Simulation summary

[r2SCAN ΔSCF] amorphous In-Ga oxide (In:Ga = 1:5), Ga atom (with a share of the trapped electrons; neighbours O at 1.88, 1.88 and 1.93 Å; nearest metal Ga at 2.47 Å; 1.5 Å from the defect) at an O vacancy with one H 2.8 Å away (charge -1; as H on metal; the missing O was bonded to 3 Ga; the metals nearest to the vacant site are Ga at 1.5 Å, Ga at 1.7 Å, Ga at 2.2 Å, Ga at 3.2 Å and Ga at 3.3 Å) (remark: not checked against measurements; a learned potential made the glass; metals trap two of the electrons, and in HSE06 such forms are almost never as stable as charge +1; without the cell's charged background, about 0.2 eV higher per unit of positive charge): Ga 2p core-level shift (CLS) from the mean Ga binding energy in the pristine film = -0.51 eV
[HSE06 ΔSCF on r2SCAN geometries] monoclinic gallium oxide, S_O-N_O associate, charge -1, on the O site with 4 Ga at 1.87 to 2.07 Å and the O site with 3 Ga at 1.84 to 1.94 Å, atom: Ga with 4 O at 1.96 to 2.08 Å, 1 N at 1.99 Å and 1 S at 2.31 Å, 2.0 Å from the defect (remark: such values missed their lab check, which had only other elements): ΔEB(Ga 2p) relative to the same site in the perfect lattice = -0.85 eV, Ga 2p BE shift referenced to the mean over Ga sites in the pristine host = -0.90 eV
[LAK ΔSCF on r2SCAN geometries] amorphous In-Ga oxide (In:Ga = 1:2), Ga atom (neighbours O at 1.84, 1.88, 1.95 and 1.97 Å; H at 1.80 Å; nearest metal Ga at 2.76 Å; 1.8 Å from the defect) at interstitial H (charge -1; as H on metal; nearest metals Ga at 1.8 Å, In at 2.0 Å, In at 2.1 Å, Ga at 3.0 Å and Ga at 3.6 Å) (remark: not checked against measurements; a learned potential made the glass; usually not the lowest form at this charge; without the cell's charged background, about 0.2 eV higher per unit of positive charge): Ga 2p core-level shift (CLS) from the mean Ga binding energy in the pristine film = 0.04 eV
[PBEsol ΔSCF on HSE06 geometries] SiO2 on polar GaN surfaces, Ga atom (bonded to 3 N at 1.97 to 2.00 Å and 1 Ga at 2.66 Å; 1.8 Å from the defect's centre; 3.6 Å into the GaN from the interface at the Ga face (0001) of GaN) at an N vacancy (charge -1; 3.9 Å into the GaN from the interface at the Ga face (0001) of GaN) in a stack (remark: atoms' shifts narrowly missed their lab check; one small model of the interface): Ga 2p XPS chemical shift relative to the average binding energy inside defect-free GaN = -0.78 eV, Ga 2p initial-state shift with respect to the average binding energy in the interior of the GaN without the defect = -0.33 eV, final-state contribution to the Ga 2p binding-energy shift relative to the mean line inside defect-free GaN = -0.45 eV
[HSE06 ΔSCF on r2SCAN geometries] amorphous Ga-Zn-O with Ga:Zn = 1:1, Ga atom (with a share of the trapped electrons; neighbours O at 1.91, 1.92 and 1.99 Å; nearest metal Zn at 2.53 Å; 1.58 Å from the defect) at an O vacancy with one H 2.5 Å away (charge -1; as H on metal; the missing O was bonded to 1 Ga and 2 Zn; the metals nearest to the vacant site are Ga at 1.6 Å, Zn at 1.7 Å, Zn at 2.2 Å, Ga at 2.9 Å and Ga at 3.3 Å) (remark: not checked against measurements; a learned potential made the glass; metals trap two of the electrons; without the cell's charged background, about 0.2 eV higher per unit of positive charge): Ga 2p core-level shift (CLS) from the mean Ga binding energy in the pristine film = -0.42 eV
[r2SCAN ΔSCF] gallium phosphide, Te_P-N_P associate, charge +1, atom: Ga with 1 N at 2.01 Å, 2 P at 2.38 Å and 1 Te at 2.67 Å, 2.0 Å from the defect (remark: such values missed their lab check, which had only other elements; one k-point can split like atoms by about 0.3 eV): Ga 2p core-level shift (CLS) referenced to the ideal bulk crystal = 0.76 eV, initial-state component of the gallium 2p XPS chemical shift, referenced to the defect-free host = 0.65 eV, core-hole screening component of the gallium 2p XPS chemical shift vs. the defect-free crystal = 0.11 eV
[HSE06 ΔSCF on r2SCAN geometries] amorphous Ga-Zn-O with Ga:Zn = 5:1, Ga atom (with a share of the trapped electrons; neighbours O at 1.91, 1.91 and 2.05 Å; nearest metal Ga at 2.47 Å; 2.55 Å from the defect) at interstitial H (charge -1; as a hydroxyl; nearest metals Ga at 2.3 Å, Zn at 2.4 Å, Ga at 2.6 Å, Ga at 3.1 Å and Zn at 3.2 Å) (remark: not checked against measurements; a learned potential made the glass; metals trap two of the electrons; without the cell's charged background, about 0.2 eV higher per unit of positive charge): Ga 2p core-level shift (CLS) from the mean Ga binding energy in the pristine film = -0.49 eV
[HSE06 ΔSCF] Al2O3-covered GaN(0001), Ga atom (bonded to 3 N at 1.95 to 1.97 Å and 1 O at 1.96 Å; 5.3 Å from the defect's centre; 0.8 Å into the GaN from the interface at the Ga face (0001) of GaN) at a Ga vacancy (charge 0; spin moment 3 μB; 6.1 Å into the GaN from the interface at the Ga face (0001) of GaN) in a stack (remark: atoms' shifts narrowly missed their lab check; one small model of the interface; the glass has partly ordered; the mean of any spin-split line): Ga 2p XPS chemical shift relative to the average binding energy inside defect-free GaN = 0.41 eV
[LAK ΔSCF on r2SCAN geometries] amorphous multicomponent oxide with In, Ga and Zn cations in a mole ratio of 1:3:2, Ga atom (with a share of the trapped electrons; neighbours O at 1.85, 1.90 and 1.92 Å; nearest metal Ga at 2.44 Å; 1.75 Å from the defect) at an O vacancy (charge 0; the missing O was bonded to 1 In and 2 Ga; nearest metals Ga at 1.6 Å, Ga at 1.8 Å, In at 2.5 Å, Ga at 3.0 Å and Zn at 3.2 Å) (remark: not checked against measurements; a learned potential made the glass): Ga 2p core-level shift (CLS) from the mean Ga binding energy in the pristine film = -0.51 eV
[HSE06 ΔSCF on r2SCAN geometries] amorphous Ga-Zn-O with Ga:Zn = 2:1, Ga atom (neighbours O at 1.83, 1.84, 1.88 and 1.92 Å; nearest metal Ga at 3.09 Å; 2.63 Å from the defect) at an O vacancy (charge +2; the missing O was bonded to 2 Ga and 1 Zn; nearest metals Ga at 2.3 Å, Ga at 2.5 Å, Ga at 2.6 Å, Zn at 3.1 Å and Ga at 3.4 Å) (remark: not checked against measurements; a learned potential made the glass; without the cell's charged background, about 0.2 eV higher per unit of positive charge): Ga 2p core-level shift (CLS) from the mean Ga binding energy in the pristine film = 0.50 eV
[HSE06 ΔSCF] epitaxial Al0.25Ga0.75N constrained to the in-plane lattice of its GaN(0001) substrate, Ga atom (bonded to 3 N at 1.97 to 2.08 Å and 1 Ga at 2.66 Å; 1.8 Å from the defect's centre; 6.1 Å into the GaN from the interface at the Ga face (0001) of GaN) at an N vacancy (charge -1; 6.2 Å into the GaN from the interface at the N face (000-1) of GaN) in a stack (remark: atoms' shifts narrowly missed their lab check; one small model of the interface; the alloy is an ordered stand-in): Ga 2p XPS chemical shift relative to the average binding energy inside defect-free GaN = -0.87 eV
[HSE06 ΔSCF] all-amorphous Al2O3-on-InGaZn4O7 stack, Ga atom (bonded to 4 O at 1.82 to 1.90 Å; 3.2 Å from the defect's centre; 3.5 Å into the amorphous InGaZn4O7 from the interface) at an O vacancy with added N (charge +2; spin moment 1 μB; 0.6 Å into the amorphous InGaZn4O7 from the interface) in a stack (remark: atoms' shifts narrowly missed their lab check; one small model of the interface; the mean of any spin-split line; includes a wider rearrangement of the stack): EB − ⟨EB⟩ for Ga 2p (average taken inside the amorphous InGaZn4O7 without the defect) = 0.45 eV
[HSE06 ΔSCF on r2SCAN geometries] amorphous multicomponent oxide with In, Ga and Zn cations in a mole ratio of 3:2:1, Ga atom (neighbours O at 1.83, 1.85, 1.85 and 1.88 Å; nearest metal In at 3.28 Å), melt-quench model no. 5, without defects (remark: not checked against measurements; a learned potential made the glass): Ga 2p core-level shift (CLS) from the mean Ga binding energy in the pristine film = 0.02 eV
[LAK ΔSCF on r2SCAN geometries] amorphous multicomponent oxide with In, Ga and Zn cations in a mole ratio of 1:2:1, metal with a share of the trapped electrons at an O vacancy holding one H (charge -1; with two electrons trapped on metals) (remark: not checked against measurements; a learned potential made the glass; without the cell's charged background, about 0.2 eV higher per unit of positive charge; some sites may ionize in a larger cell; some sites aren't minima in HSE06; some sites include a lasting rearrangement of the glass; most sites are probably less stable than at charge +1): mean Ga 2p core-level binding-energy shift over 21 Ga sites (relative to the Ga mean in the defect-free film) = -0.69 eV, Ga 2p binding energy minus its mean value in the defect-free film (minimum over 21 Ga sites) = -1.17 eV, maximum ΔEB(Ga 2p) over 21 Ga-occupied sites, referenced to the mean for Ga in the defect-free film = -0.40 eV, mean In 3d core-level binding-energy shift over 22 In sites (relative to the In mean in the defect-free film) = -0.51 eV, In 3d binding energy minus its mean value in the defect-free film (minimum over 22 In sites) = -0.89 eV, maximum ΔEB(In 3d) over 22 In-occupied sites, referenced to the mean for In in the defect-free film = 0.16 eV
[r2SCAN ΔSCF] aluminum nitride, Zr_Al-Ga_Al associate, charge +1, atom: Ga with 4 N at 1.93 to 1.97 Å, part of the defect (remark: such values missed their lab check, which had only other elements): ΔEB(Ga 2p) relative to Ga_Al (q = 0) = 0.55 eV, initial-state term of ΔEB(Ga 2p) (reference: Ga on the Al site, defect charge 0) = 0.59 eV, final-state contribution to the Ga 2p core-level shift relative to Ga on the Al site in charge state 0 = -0.04 eV
[LAK ΔSCF on r2SCAN geometries] amorphous In-Ga-Zn oxide (In:Ga:Zn = 1:4:1), Ga atom (neighbours O at 1.84, 1.87 and 1.93 Å; H at 1.58 Å; nearest metal In at 3.05 Å; 1.58 Å from the defect) at an O vacancy holding one H (charge +1; as H on metal; the missing O was bonded to 1 In, 2 Ga and 1 Zn; nearest metals Ga at 1.8 Å, In at 2.3 Å, Ga at 2.8 Å, Zn at 2.9 Å and Zn at 3.2 Å) (remark: not checked against measurements; a learned potential made the glass; without the cell's charged background, about 0.2 eV higher per unit of positive charge): Ga 2p core-level shift (CLS) from the mean Ga binding energy in the pristine film = 0.54 eV
[HSE06 ΔSCF on r2SCAN geometries] amorphous multicomponent oxide with In, Ga and Zn cations in a mole ratio of 2:1:2, Ga atom (neighbours O at 1.81, 1.84 and 1.93 Å; H at 1.60 Å; nearest metal Ga at 3.05 Å; 1.6 Å from the defect) at an O vacancy holding two H (charge +2; as one H on metal and a hydroxyl; the missing O was bonded to 1 In, 1 Ga and 1 Zn; nearest metals Ga at 1.7 Å, In at 2.3 Å, Zn at 2.4 Å, In at 3.3 Å and Zn at 3.4 Å) (remark: not checked against measurements; a learned potential made the glass; without the cell's charged background, about 0.2 eV higher per unit of positive charge): Ga 2p core-level shift (CLS) from the mean Ga binding energy in the pristine film = 0.55 eV